interstitial C at the Σ75 (3 -4 0)/(2 -11 10) 52.2° asymmetric grain boundary in CsCl-type NiAl, 108 sites prescreened with a machine-learned potential, this one at rank 3 from the most stable, 0.81 solute atoms per square nanometre | RPBE (remark: not checked against measurements; may depend on the cell's size) | impurity segregation energy measured from its most stable position in bulk NiAl (negative if trapped): -1.59 eV